With r2SCAN with the gap of HSE06, with independent particles, we obtain for Ni2MnSeS2 (P63/mmc) a thin-film extinction coefficient (k) at λ = 193 nm of 1.42 and an index of refraction of the film at 193 nm of 2.26.

With r2SCAN+rVV10 with the gap of HSE06, with independent particles, we obtain for Cu3PS4 (Pmn2_1, orthorhombic) a thin-film extinction coefficient (k) at λ = 193 nm of 1.13 and an index of refraction of the film at 193 nm of 2.50.

Calculations on Rb3Y2ScSe6 (C2/m, monoclinic) with r2SCAN with the gap of HSE06, with independent particles yield a thin-film extinction coefficient (k) at λ = 193 nm of 1.30 and an index of refraction of the film at 193 nm of 2.23.

Calculations on TaCo4Ga3 (R-3m, rhombohedral) with r2SCAN, with independent particles yield a thin-film extinction coefficient (k) at λ = 193 nm of 2.49, an index of refraction of the film at 193 nm of 2.01 and an absorber thickness for OD = 3 at λ = 193 nm of 42 nm.